Relaxed structures from a DFT study of W(CO)6 adsorbed on fluorinated β-Ga2O3(010), with 2.9 terminal F and 8.7 bridging F per nm²

They can include metastable forms and reference structures, such as a clean host or a free molecule. Learned potentials proposed many of the starting structures, and made any amorphous part.

A slab (C6F32Ga48O62W), relaxed in r2SCAN+rVV10 with the first 48 atoms held:
149
Lattice="11.595 0 0 -2.9132 11.8541 0 0 0 31" pbc="T T F"
F 0.421 1.846 5.002
F 6.207 1.847 5.006
F 2.45 10.017 5.001
F 8.243 10.016 5
F 1.438 5.93 5.186
F 7.235 5.929 5.186
F 4.337 5.929 5.371
F 10.134 5.93 5.371
Ga 0.072 5.023 6.224
Ga 5.868 5.022 6.224
Ga 2.802 6.839 6.224
Ga 8.6 6.838 6.224
F 1.545 0.019 6.572
F 7.342 0.02 6.572
Ga 1.179 1.976 6.566
Ga 6.975 1.976 6.567
O 1.456 3.825 6.609
F 4.438 3.794 6.647
O 7.253 3.825 6.608
F 10.237 3.793 6.646
O 1.418 8.035 6.608
O 7.216 8.034 6.609
F -1.565 8.067 6.646
F 4.232 8.066 6.645
Ga 1.692 9.885 6.566
Ga 7.489 9.884 6.566
F 1.327 11.842 6.574
F 7.125 11.844 6.573
O 0.003 5.939 7.832
O 2.871 5.923 7.832
O 5.801 5.938 7.832
O 8.669 5.922 7.832
O 2.711 2.022 7.922
O 8.508 2.022 7.923
Ga 2.882 4.02 7.894
Ga 8.68 4.019 7.893
Ga -0.009 7.841 7.893
Ga 5.79 7.84 7.894
O 0.161 9.838 7.921
O 5.959 9.839 7.92
Ga 4.268 1.071 8.055
Ga 10.066 1.071 8.054
O 0.104 1.823 8.086
O 5.9 1.823 8.087
O 2.77 10.037 8.085
O 8.567 10.038 8.085
Ga -1.396 10.79 8.053
Ga 4.402 10.79 8.053
Ga 5.764 4.845 9.316
Ga -0.036 4.851 9.325
Ga 2.907 7.013 9.318
Ga 8.708 7.011 9.321
O 4.159 3.966 9.372
O 9.954 3.971 9.375
O -1.282 7.892 9.375
O 4.511 7.896 9.373
O 1.54 3.848 9.471
O 7.333 3.843 9.469
O 1.339 8.018 9.471
O 7.133 8.012 9.469
O 4.266 0.072 9.604
O 10.066 0.059 9.587
Ga 1.343 1.858 9.562
Ga 7.134 1.856 9.568
Ga 1.532 10.013 9.565
Ga 7.329 10.002 9.558
O -1.391 11.801 9.583
O 4.409 11.8 9.585
Ga 2.987 4.074 10.887
Ga 8.782 4.071 10.898
O 0.068 5.872 10.866
O 5.857 5.871 10.854
O 2.816 5.989 10.859
O 8.603 5.987 10.859
Ga -0.105 7.789 10.892
Ga 5.684 7.782 10.887
O 2.793 2.081 10.997
O 8.591 2.077 10.984
O 0.086 9.785 10.984
O 5.88 9.774 10.983
Ga 10.165 1.083 11.127
O 0.175 1.964 11.079
O 5.969 1.953 11.096
O 2.696 9.923 11.088
O 8.501 9.894 11.076
Ga -1.49 10.777 11.12
Ga 4.311 10.784 11.129
Ga 4.364 1.071 11.171
O 4.228 4.101 12.364
O 10.017 4.11 12.37
Ga 5.865 4.843 12.374
Ga 0.05 4.859 12.401
Ga 2.813 7.013 12.382
Ga 8.616 6.995 12.39
O -1.351 7.75 12.361
O 4.449 7.755 12.369
O 1.616 3.919 12.528
O 7.425 3.907 12.503
O 7.06 7.947 12.528
O 1.257 7.957 12.516
Ga 7.22 9.947 12.55
O 1.456 0.007 12.612
O 7.275 0.011 12.621
Ga 1.455 1.911 12.563
Ga 7.253 1.914 12.569
Ga 1.428 9.964 12.577
O 7.212 11.847 12.616
O 4.329 0.017 12.698
F -0.094 2.125 13.794
F 5.878 5.944 13.84
O -0.006 9.738 13.839
F 2.994 9.685 13.792
O 5.804 9.744 13.848
F 8.769 9.701 13.81
O 2.857 2.129 13.876
F 5.706 2.126 13.852
O 8.674 2.114 13.864
Ga 3.131 3.974 13.866
Ga 8.954 3.963 13.917
F 2.787 5.936 13.868
F 8.628 5.926 13.882
F 0.111 5.956 13.874
Ga -0.272 7.896 13.876
Ga 5.541 7.896 13.876
Ga 10.063 0.914 14.221
Ga -1.407 10.927 14.206
Ga 4.428 10.939 14.221
Ga 4.24 0.94 14.331
F 2.971 11.787 15.102
F 8.652 11.845 15.077
F 8.719 0.001 15.271
F 9.987 4.049 15.343
F -0.111 11.815 15.259
F 3.896 4.205 15.434
O 7.234 4.221 15.377
F 4.938 7.715 15.508
F -1.013 7.758 15.456
O 4.362 1.629 16.367
C 6.891 3.974 16.447
C 5.001 2.257 17.103
O 4.001 5.745 18.139
W 6.183 3.395 18.232
C 4.773 4.914 18.169
O 8.376 1.076 18.285
C 7.591 1.904 18.28
C 7.503 4.664 19.219
O 8.24 5.364 19.729
C 5.37 2.684 19.999
O 4.909 2.268 20.954

A slab (C6F32Ga48O62W), relaxed in r2SCAN+rVV10 with the first 48 atoms held:
149
Lattice="11.595 0 0 -2.9132 11.8541 0 0 0 31" pbc="T T F"
F 0.421 1.846 5.002
F 6.207 1.847 5.006
F 2.45 10.017 5.001
F 8.243 10.016 5
F 1.438 5.93 5.186
F 7.235 5.929 5.186
F 4.337 5.929 5.371
F 10.134 5.93 5.371
Ga 0.072 5.023 6.224
Ga 5.868 5.022 6.224
Ga 2.802 6.839 6.224
Ga 8.6 6.838 6.224
F 1.545 0.019 6.572
F 7.342 0.02 6.572
Ga 1.179 1.976 6.566
Ga 6.975 1.976 6.567
O 1.456 3.825 6.609
F 4.438 3.794 6.647
O 7.253 3.825 6.608
F 10.237 3.793 6.646
O 1.418 8.035 6.608
O 7.216 8.034 6.609
F -1.565 8.067 6.646
F 4.232 8.066 6.645
Ga 1.692 9.885 6.566
Ga 7.489 9.884 6.566
F 1.327 11.842 6.574
F 7.125 11.844 6.573
O 0.003 5.939 7.832
O 2.871 5.923 7.832
O 5.801 5.938 7.832
O 8.669 5.922 7.832
O 2.711 2.022 7.922
O 8.508 2.022 7.923
Ga 2.882 4.02 7.894
Ga 8.68 4.019 7.893
Ga -0.009 7.841 7.893
Ga 5.79 7.84 7.894
O 0.161 9.838 7.921
O 5.959 9.839 7.92
Ga 4.268 1.071 8.055
Ga 10.066 1.071 8.054
O 0.104 1.823 8.086
O 5.9 1.823 8.087
O 2.77 10.037 8.085
O 8.567 10.038 8.085
Ga -1.396 10.79 8.053
Ga 4.402 10.79 8.053
Ga 5.764 4.848 9.322
Ga -0.034 4.85 9.321
Ga 2.905 7.015 9.318
Ga 8.709 7.009 9.323
O 4.159 3.969 9.373
O 9.957 3.969 9.373
O -1.284 7.895 9.374
O 4.513 7.89 9.373
O 1.54 3.848 9.47
O 7.335 3.845 9.472
O 1.335 8.02 9.47
O 7.134 8.009 9.469
O 4.267 0.072 9.603
O 10.064 0.059 9.587
Ga 1.343 1.858 9.563
Ga 7.134 1.856 9.565
Ga 1.529 10.013 9.563
Ga 7.33 10.001 9.559
O -1.392 11.802 9.584
O 4.41 11.799 9.585
Ga 2.988 4.078 10.888
Ga 8.785 4.07 10.891
O 0.059 5.878 10.859
O 5.867 5.864 10.867
O 2.806 5.993 10.857
O 8.609 5.983 10.862
Ga -0.112 7.795 10.893
Ga 5.688 7.775 10.888
O 2.794 2.081 10.996
O 8.591 2.083 10.984
O 0.083 9.79 10.985
O 5.88 9.768 10.98
Ga 10.165 1.082 11.127
O 0.174 1.963 11.081
O 5.971 1.954 11.09
O 2.694 9.92 11.085
O 8.502 9.895 11.076
Ga -1.493 10.783 11.125
Ga 4.312 10.777 11.124
Ga 4.364 1.074 11.169
O 4.218 4.117 12.367
O 10.023 4.108 12.37
Ga 0.058 4.863 12.387
Ga 5.855 4.852 12.403
Ga 2.806 7.018 12.381
Ga 8.613 6.99 12.396
O 4.451 7.736 12.364
O -1.362 7.763 12.364
O 1.616 3.917 12.507
O 7.416 3.908 12.538
O 7.059 7.944 12.527
O 1.247 7.96 12.514
O 1.456 0.015 12.617
O 7.279 0 12.617
Ga 1.46 1.917 12.565
Ga 7.249 1.902 12.565
Ga 7.222 9.937 12.55
Ga 1.427 9.972 12.575
O 7.214 11.838 12.611
O 4.327 0.024 12.697
F -0.114 2.133 13.797
F 5.723 2.127 13.823
O 8.677 2.103 13.846
F 2.993 9.674 13.773
O 5.809 9.733 13.85
F 8.774 9.713 13.818
O -0.004 9.752 13.842
O 2.862 2.136 13.887
Ga 3.113 3.99 13.874
Ga 8.945 3.951 13.884
F 2.744 5.941 13.865
F 5.913 5.947 13.877
F 8.602 5.915 13.885
F 0.059 5.957 13.857
Ga -0.273 7.908 13.874
Ga 5.526 7.888 13.882
Ga 10.053 0.898 14.216
Ga -1.4 10.94 14.213
Ga 4.426 10.924 14.218
Ga 4.271 0.957 14.33
F 11.572 0.009 15.08
F 2.962 11.772 15.079
F -0.11 11.836 15.279
F 5.808 11.842 15.265
F 4.036 4.24 15.354
O 1.152 4.032 15.533
F 9.658 4.078 15.478
F -0.955 7.762 15.478
F 4.779 7.751 15.456
O 4.487 1.698 16.333
C 1.476 3.598 16.545
C 3.694 2.12 17.074
O 0.734 0.067 17.965
C 1.265 1.071 18.071
W 2.269 2.85 18.256
C 3.324 4.62 18.413
O 3.915 5.588 18.483
C 0.692 3.631 19.367
C 3.216 2.147 19.948
O -0.182 4.055 19.959
O 3.76 1.76 20.871

A slab (C6F32Ga48O62W), relaxed in r2SCAN+rVV10 with the first 48 atoms held:
149
Lattice="11.595 0 0 -2.9132 11.8541 0 0 0 31" pbc="T T F"
F 0.421 1.846 5.002
F 6.207 1.847 5.006
F 2.45 10.017 5.001
F 8.243 10.016 5
F 1.438 5.93 5.186
F 7.235 5.929 5.186
F 4.337 5.929 5.371
F 10.134 5.93 5.371
Ga 0.072 5.023 6.224
Ga 5.868 5.022 6.224
Ga 2.802 6.839 6.224
Ga 8.6 6.838 6.224
F 1.545 0.019 6.572
F 7.342 0.02 6.572
Ga 1.179 1.976 6.566
Ga 6.975 1.976 6.567
O 1.456 3.825 6.609
F 4.438 3.794 6.647
O 7.253 3.825 6.608
F 10.237 3.793 6.646
O 1.418 8.035 6.608
O 7.216 8.034 6.609
F -1.565 8.067 6.646
F 4.232 8.066 6.645
Ga 1.692 9.885 6.566
Ga 7.489 9.884 6.566
F 1.327 11.842 6.574
F 7.125 11.844 6.573
O 0.003 5.939 7.832
O 2.871 5.923 7.832
O 5.801 5.938 7.832
O 8.669 5.922 7.832
O 2.711 2.022 7.922
O 8.508 2.022 7.923
Ga 2.882 4.02 7.894
Ga 8.68 4.019 7.893
Ga -0.009 7.841 7.893
Ga 5.79 7.84 7.894
O 0.161 9.838 7.921
O 5.959 9.839 7.92
Ga 4.268 1.071 8.055
Ga 10.066 1.071 8.054
O 0.104 1.823 8.086
O 5.9 1.823 8.087
O 2.77 10.037 8.085
O 8.567 10.038 8.085
Ga -1.396 10.79 8.053
Ga 4.402 10.79 8.053
Ga -0.033 4.849 9.321
Ga 5.764 4.844 9.315
Ga 2.906 7.014 9.318
Ga 8.709 7.011 9.319
O 4.158 3.967 9.373
O 9.958 3.966 9.373
O -1.283 7.895 9.373
O 4.513 7.893 9.372
O 1.539 3.847 9.472
O 7.335 3.842 9.472
O 1.337 8.02 9.47
O 7.135 8.01 9.467
O 4.266 0.074 9.606
O 10.065 0.061 9.589
Ga 1.341 1.857 9.566
Ga 7.133 1.854 9.566
Ga 1.528 10.015 9.564
Ga 7.329 10.003 9.559
O -1.394 11.802 9.585
O 4.41 11.8 9.584
Ga 2.986 4.075 10.889
Ga 8.788 4.068 10.89
O 0.059 5.877 10.859
O 5.864 5.865 10.855
O 2.807 5.989 10.857
O 8.608 5.98 10.854
Ga -0.107 7.796 10.892
Ga 5.688 7.779 10.886
O 2.791 2.083 10.997
O 8.592 2.082 10.987
O 0.083 9.792 10.986
O 5.882 9.772 10.977
Ga 10.165 1.079 11.134
O 0.172 1.965 11.087
O 5.971 1.952 11.092
O 2.691 9.92 11.085
O 8.501 9.895 11.077
Ga -1.493 10.784 11.128
Ga 4.31 10.774 11.121
Ga 4.362 1.074 11.175
O 4.219 4.108 12.37
O 10.021 4.111 12.378
Ga 5.855 4.845 12.379
Ga 0.054 4.87 12.391
Ga 2.806 7.021 12.378
Ga 8.611 7 12.379
O 4.449 7.741 12.357
O -1.355 7.751 12.36
O 1.609 3.92 12.527
O 7.414 3.902 12.531
O 7.052 7.94 12.516
O 1.243 7.954 12.514
O 1.456 0.015 12.62
Ga 1.453 1.918 12.572
Ga 7.253 1.893 12.567
Ga 7.223 9.941 12.553
Ga 1.425 9.972 12.58
O 4.371 11.848 12.614
O 7.219 11.843 12.624
O 4.331 0.025 12.705
F -0.112 2.145 13.825
F 5.726 2.128 13.822
O -0.007 9.744 13.843
F 2.99 9.666 13.768
O 5.811 9.722 13.844
F 8.776 9.707 13.806
O 2.858 2.139 13.874
O 8.678 2.105 13.857
Ga 3.122 3.985 13.878
Ga 8.921 3.959 13.876
F 0.07 5.938 13.883
F 2.752 5.942 13.856
F 5.875 5.927 13.858
F 8.583 5.926 13.857
Ga -0.279 7.901 13.877
Ga 5.528 7.879 13.875
Ga 10.06 0.901 14.237
Ga -1.397 10.94 14.218
Ga 4.43 10.91 14.212
Ga 4.252 0.959 14.342
F 2.994 11.762 15.084
F 8.668 11.846 15.084
F -0.088 11.832 15.27
F 5.811 11.821 15.252
F 3.858 4.25 15.448
F 9.496 4.149 15.518
F 4.788 7.739 15.453
F -1.011 7.758 15.457
O 4.534 1.729 16.257
O 7.07 5.85 16.341
C 5.311 2.329 16.89
C 6.851 4.915 16.949
O 9.177 1.863 17.239
C 8.206 2.377 17.547
W 6.476 3.296 18.18
C 4.771 4.267 18.793
O 3.818 4.803 19.115
C 6.151 1.768 19.497
C 7.546 4.265 19.671
O 5.969 0.917 20.237
O 8.111 4.784 20.512
